## non-crystalline Ga-Zn oxide of metal composition Ga:Zn = 1:2, Zn atom (bonded to 4 O; 3.45 Å from the defect) at interstitial H (charge -1; as a hydroxyl; nearest metals Zn at 2.2 Å, Zn at 2.4 Å, Zn at 2.4 Å, Zn at 2.5 Å and Zn at 2.6 Å)
r2SCAN results
remark: not checked against measurements; a learned potential made the glass; metals trap two of the electrons, and in HSE06 such forms are almost never as stable as charge +1; includes a lasting rearrangement of the glass; without the cell's charged background, about 0.2 eV higher per unit of positive charge; with the core hole its sign may differ
Zn 1s binding energy shift without final-state effects, relative to the Zn average in the defect-free film: -0.36 eV
change in the atom's initial-state Zn 1s binding energy on introducing the defect: -0.14 eV

## non-crystalline In-Zn oxide of metal composition In:Zn = 1:1, Zn atom (bonded to 4 O; 2.70 Å from the defect) at an O vacancy with one H 2.2 Å away (charge -1; as H on metal; the missing O was bonded to 2 In and 1 Zn; the metals nearest to the vacant site are Zn at 1.7 Å, In at 1.7 Å, In at 1.9 Å, Zn at 3.1 Å and Zn at 3.5 Å)
r2SCAN results
remark: not checked against measurements; a learned potential made the glass; it may ionize in a larger cell; metals trap two of the electrons, and in HSE06 such forms are almost never as stable as charge +1; without the cell's charged background, about 0.2 eV higher per unit of positive charge; with the core hole its sign may differ
Zn 1s binding energy shift without final-state effects, relative to the Zn average in the defect-free film: -0.08 eV
change in the atom's initial-state Zn 1s binding energy on introducing the defect: 0.08 eV